First-principles data

| Formula | Symmetry | Case | Theory | Remark | Result |
|---|---|---|---|---|---|
| Al3B4LaO12 | R32 | - | r2SCAN | - | maximum thickness-shear electromechanical coupling coefficient k² 11.0 %; highest transverse thin-film piezoelectric coefficient e31,f 1.57 C m⁻²; maximum energy harvesting figure of merit 26.7 GPa |
| HgMgP4Sn2 | I-4 | evaluated at temperature T = 600 K | r2SCAN+rVV10 | - | frequency at which the normalised accumulated lattice thermal conductivity reaches 50% 28 cm-1; frequency at which the normalised accumulated lattice thermal conductivity reaches 90% 109 cm-1 |
| AuSbTe | C2/c | - | r2SCAN+rVV10 | - | formation energy per atom -0.12 eV atom⁻¹ |
| LaYSb2O8 | I-4 | - | r2SCAN | - | largest longitudinal component of the piezoelectric stress tensor in any direction 0.14 C m⁻²; max. longitudinal piezo coefficient d 1.7 pC/N; largest shear piezoelectric modulus d 3.4 pC/N; hydrostatic charge coefficient dh (absolute value) 0.0 pC/N; maximum longitudinal piezoelectric voltage coefficient g33* 9.7 mV m/N; maximum thickness-mode electromechanical coupling coefficient k_t² 0.1 % |
| GeS4Sn3 | Pm | - | r2SCAN+rVV10 and r2SCAN | - | average LO phonon energy 32 meV |
| Ba2N3V | Cmce | evaluated at temperature T = 600 K | r2SCAN | - | median phonon mean free path for heat conduction 3.3 nm; median speed of heat-carrying phonons 2.4 km s⁻¹; τ_median of heat-conducting phonons 1.9 ps |
| C3Ga2Hf5 | R-3m | - | r2SCAN | - | shortest Hf–C distance 2.23 Å; shortest Hf–Ga distance 2.93 Å |
| HgRb6Se4 | P63mc | - | r2SCAN+rVV10 and r2SCAN | - | strongest infrared line wavenumber 109 cm-1; intensity of the strongest IR band 284 km/mol; sum of IR intensities 982 km/mol; highest LO frequency of the IR-active modes 162 cm-1 |
| BaS3 | P21212 | - | r2SCAN+rVV10 | - | √⟨u²⟩ per Cartesian component for Ba at 0 K 0.043 Å; √⟨u²⟩ per Cartesian component for S at 0 K 0.060 Å |
| TiMnPtAl | F-43m | - | r2SCAN | signs depend on the cell's orientation | piezoelectric polarisation per unit strain, e14 -1.43 C m⁻² |
| OPbYb3 | Pm-3m | p-type transport | r2SCAN + spin-orbit coupling | The undoped crystal's own electrons and holes change the coefficient by 10 μV/K or more up to 10²¹ per cm³ at 300 K, up to 10²¹ at 600 K and up to 10²¹ at 900 K, and the second set's often at heavier doping and lower temperature too. Those values, of which some even have their sign reversed, hang on the overlap, and on giving electrons and holes the same relaxation time. r2SCAN can close a real gap; The holes are so heavy that they may hop rather than move in bands, which the calculation assumes | thermopower S with 1e+18 carriers/cm³ at 900 K -98 uV/K; thermopower S with 1e+19 carriers/cm³ at 900 K -98 uV/K; thermopower S with 1e+20 carriers/cm³ at 900 K -99 uV/K; thermopower S with 1e+21 carriers/cm³ at 900 K -102 uV/K |
| F2OTe | P21 | mobile electrons | HSE06 + spin-orbit coupling | - | peak thermoelectric power factor per relaxation time at 300 K 5.8 ×10¹⁰ W/(m K² s); peak thermoelectric power factor per relaxation time at 600 K 13 ×10¹⁰ W/(m K² s); peak thermoelectric power factor per relaxation time at 900 K 18 ×10¹⁰ W/(m K² s) |
| AlCa2F7 | Pnma | mobile electrons | HSE06 + spin-orbit coupling | - | thermopower S with 1e+18 carriers/cm³ at 600 K -514 uV/K; thermopower S with 1e+19 carriers/cm³ at 600 K -318 uV/K; thermopower S with 1e+20 carriers/cm³ at 600 K -140 uV/K |
| Ca3Mn2O8Sr | P4mm | - | r2SCAN+U and HSE06 | - | electronic dielectric constant 4.95; ε_ionic 18.4; optical index n 2.22; birefringence 0.046; sub-gap reflectivity R 0.144; αe 22.5 Å³ per formula unit |
| Cu3O4Sr | Cmmm | evaluated at temperature T = 600 K | r2SCAN | - | frequency at which the normalised accumulated lattice thermal conductivity reaches 50% 75 cm-1; frequency at which the normalised accumulated lattice thermal conductivity reaches 90% 257 cm-1 |
| RbZnPO4 | P21 | - | r2SCAN | - | strongest infrared line wavenumber 1000 cm-1; intensity of the strongest IR band 726 km/mol; sum of IR intensities 3709 km/mol; highest LO frequency of the IR-active modes 1142 cm-1 |